Computed values

At the r²SCANh level, Cu3HgMnSbO6 (space group C2) shows an average volume per atom of 13.6 Å3/atom.